DFT results

Calculations on As substituting for P (As_{P}) in FePdP (space group P4/nmm) (1 in every 8 substituted) with r²SCAN yield an electron spin polarization in an energy window around EF of -56.71 %, a net spin magnetisation per cell of 7.577 μ_B and a maximum atom-resolved spin moment of 1.501 μ_B.

Calculations on Rh substituting for Co (Rh_{Co}) in ScHfRuCo (space group F-43m) (1 in every 8 substituted) with HSE yield an electron spin polarization in an energy window around EF of 7.91 % and a maximum atom-resolved spin moment of 1.628 μ_B.